First-principles data

[revTPSS] Ge2BiSb3Te8 (Cm), -2.4% uniaxial strain along [100] (remark: doubtful: the gap is so narrow that the bands may be crossed or inverted): calculated smallest direct gap = 0.184 eV